At the HSE06-D3(BJ) on r2SCAN+rVV10 geometries level, the SnSe2/In2Te3 heterobilayer with polar α-In2Se3-type In2Te3 (SnSe2 (2×2) rotated 30° on the six-coordinate face of the polar monolayer (√3×√3), the latter strained to match and polarized away from the interface) (remark: not checked against measurements) shows a ΔV (vacuum above minus vacuum below) of -1.010 V.